Computed values

formula	space group	case	theory	remark	result
trigonal Sn$_{3}$S$_{4}$Se$_{2}$	P3m1	Sb dopant on a Se site (site 1 of 2), x_Sb = 25%	vdW-DF2	-	computed highest occupied to lowest unoccupied eigenvalue gap 0.000 eV
La2FeCo3As2N2	Cm	-	MACE-MPA-0 (machine-learned potential)	-	volume per atom 14.2 Å³/atom
Ti3AsSe3	P63/m	-	r²SCAN+rVV10	-	density of electronic states g(E) within roughly 0.4 eV on either side of the Fermi level 0.653 states/eV per atom
(10-10)-oriented hexagonal AgIn surface	P6/mmm	d$_{slab}$ = 8.2 Å	hybrid DFT (HSE06)	-	computed bandgap energy 0.00 eV
β-indium(II) selenide	-	Zn dopant on a Se site, 1 of 16 replaced	HSE06+D3(BJ)	doubtful: it includes the strain energy of another functional's geometry	substitution energy 3.49 eV
TaNbWMo	-	(110) film, about 9 Å thick	optPBE-vdW	-	work function 4.74 eV
Ti2Co3Ir2Pt	C2/m	-	hybrid DFT (HSE06)	-	density of electronic states g(E) within roughly 0.4 eV on either side of the Fermi level 0.351 states/eV per atom; G$_{VRH}$ 168.6 GPa; E$_{Hill}$ 418.2 GPa; isotropic Poisson ratio (VRH) 0.240; aggregate compressional wave velocity V$_{P}$ 6.004 km s⁻¹; transverse elastic wave velocity in the polycrystal 3.509 km s⁻¹
hexagonal Y$_{2}$IrGa$_{3}$	P6$_{3}$/mmc	Si dopant on a Ga site, 1 of 18 replaced	BLYP	doubtful: it includes the strain energy of another functional's geometry	substitution energy 0.40 eV
zinc molybdenum oxide	-	two-dimensional structure	HISS	-	computed width of the largest electronic gap close to E$_{F}$ 5.178 eV; computed highest occupied to lowest unoccupied eigenvalue gap 5.178 eV
(110)-oriented tetragonal LaTa$_{2}$Ru$_{3}$ surface	P4/mmm	d$_{slab}$ = 4.4 Å	PET-OMAD-S (machine-learned potential)	-	E$_{surf}$ 1.84 J/m²
monoclinic In$_{3}$Ga$_{4}$P$_{6}$As	Cm	-	DFT (r2SCAN)	-	cell length a 17.54 Å; unit-cell parameter b 4.005 Å; lattice parameter c 9.837 Å
tetragonal YPd$_{3}$Ga$_{4}$	P4/mmm	Ag dopant on a Pd site (8-fold site), x_Ag = 16.7%	DFT (r2SCAN)	-	density of electronic states g(E) within roughly 0.4 eV on either side of the Fermi level 0.438 states/eV per atom